First-principles data

Q: What does PET-MAD-S 1.6 (machine-learned potential) give for Ag5Al4 in I4/mmm, No. 139?
A: The enthalpy of formation is -0.01 eV atom⁻¹.

Task: estimate the r²SCAN+D3(BJ) result for W3VS2Se4Te2 in P3m1, No. 156.
Answer: volume per atom 20.9 Å3/atom

In experiments on unstrained MnTe (NiAs type, P63/mmc), the ordered moment is 5 μB (for Mn).
Task: estimate the LDA result for wurtzite MnTe in P63mc (+1% biaxial strain in the (10-10) plane) (remark: not the ground state).
Answer: electronic DOS in a window of about ±0.2 eV centered on the Fermi energy 0.761 states/eV per atom, mean carrier speed at the Fermi energy 1.348 10⁵ m/s, spin polarization near EF -71.76 % and largest local magnetic moment (spin contribution) 4.184 μ_B

Task: estimate the r²SCAN result for Co4Ta2Si3Ge in Amm2, No. 38.
Answer: electronic DOS in a window of about ±0.2 eV centered on the Fermi energy 0.441 states/eV per atom